Calculated properties

| formula | case | method | remark | log10 of the uptake rate on oxidised TiN over that on SiOCH (250 °C) | log10 of the uptake rate on oxidised TiN over that on SiOCH (350 °C) |
|---|---|---|---|---|---|
| TiN(111), with a full layer of O in the places of the next N, and H on one O in three versus methylated amorphous SiO2 (a model of SiOCH), with 2.8 Si-CH3 and 1.4 OH per nm² | initial uptake of bis(ethylcyclopentadienyl)ruthenium after the inhibitor acetic acid (100 Pa; a layer with a one-molecule gap in each cell wherever it stays, which leaves SiOCH with none), precursor at 10 Pa | transition-state theory on optB88-vdW//r2SCAN+rVV10 (no better than guessing on published processes) | r2SCAN+rVV10 missed its lab check on sticking probabilities; first steps on ideal surfaces, not a film's selectivity; one patch of a glass that a learned potential made; the slab may have a lower form; this approach missed its lab check on selectivity; uptake on SiOCH may be too high; uptake on oxidised TiN is rough | 3.9 | 2.5 |